Computed values

formula & space group & theory & remark & result \\
\hline
SnSrNa$_2$S$_4$ & I-42m, tetragonal & r2SCAN & - & hole mass (harmonic mean over directions) 0.962 m_e \\
AlAuS$_2$ & P6$_3$/mmc, hexagonal & PBEsol & - & hole mass (harmonic mean over directions) 0.608 m_e; shear modulus (Hill average) 31.32 GPa; Young's modulus (Hill average) 83.81 GPa; elastic constant C11 112.9 GPa; elastic constant C12 39.63 GPa \\
MgPbSeTe & R3m, rhombohedral & r2SCAN & - & hole mass (harmonic mean over directions) 0.299 m_e \\
PtBaTeO$_6$ & P312, trigonal & r²SCAN+D3(BJ) & doubtful & hole mass (harmonic mean over directions) 3.827 m_e \\
RhAgZnH$_6$ & F-43m, cubic & LMBJ & - & hole mass (harmonic mean over directions) 1.244 m_e \\
Ag$_4$HF$_3$ & Pm-3m, cubic & AM05 & - & hole mass (harmonic mean over directions) 0.502 m_e \\
LiTaOsPb & F-43m & LDA & - & hole mass (harmonic mean over directions) 0.470 m_e \\
Cd3HgS3Se & Amm2 & r2SCAN & - & hole mass (harmonic mean over directions) 0.276 m_e \\
AlGaB$_2$N$_4$ & R3m, rhombohedral & LAK & - & hole mass (harmonic mean over directions) 0.654 m_e \\
CoSbTe & P2$_1$3, cubic & r2SCAN & - & hole mass (harmonic mean over directions) 0.324 m_e; highest zone-centre vibration of the computed cell 243.6 cm⁻¹ \\
GaLiSe$_2$ & P-4m2, tetragonal & vdW-DF-C09 & doubtful & hole mass (harmonic mean over directions) 0.453 m_e \\
AcCuSeO6 & P312 & r2SCAN & doubtful & hole mass (harmonic mean over directions) 5.419 m_e \\
Mg4CdZnO6 & P-3m1 & mBJ & - & hole mass (harmonic mean over directions) 1.880 m_e; median energy of the optical transitions 12.50 eV \\
YLaSe$_3$ & Fdd2, orthorhombic & PBEsol & - & hole mass (harmonic mean over directions) 0.630 m_e; shear modulus (Hill average) 20.55 GPa; Young's modulus (Hill average) 52.44 GPa; highest zone-centre vibration of the computed cell 215.7 cm⁻¹; energy of mixing from La2Se3 and Y2Se3 in the Fddd structure 18.17 meV/atom; Poisson's ratio (Hill average) 0.276 \\
BaAgBiSe3 & P21/m & mTASK & doubtful & hole mass (harmonic mean over directions) 1.163 m_e \\
ordered Mg$_{0.8}$Cd$_{0.2}$Se & R3m, rhombohedral & PBEsol+D4 & - & hole mass (harmonic mean over directions) 0.445 m_e \\
Sr2CaZr3N6 & C2/m & r2SCAN & - & hole mass (harmonic mean over directions) 0.426 m_e; highest zone-centre vibration of the computed cell 606.3 cm⁻¹; energy of mixing from CaZrN2 and SrZrN2 in the R-3m structure 13.34 meV/atom \\
NaICl$_6$ & R-3, rhombohedral & PBEsol+SOC & doubtful & hole mass (harmonic mean over directions) 4.343 m_e \\
CaS$_2$ & I4/mcm, tetragonal & PBEsol & - & hole mass (harmonic mean over directions) 0.431 m_e; shear modulus (Hill average) 38.49 GPa; Young's modulus (Hill average) 95.56 GPa; elastic constant C11 106.1 GPa; elastic constant C12 68.11 GPa \\
PtK$_2$Te$_2$ & Cmc2$_1$, orthorhombic & r2SCAN & doubtful & hole mass (harmonic mean over directions) 1.674 m_e \\
BeCsBrCl$_2$ & Cc, monoclinic & EV93 & doubtful & hole mass (harmonic mean over directions) 2.975 m_e \\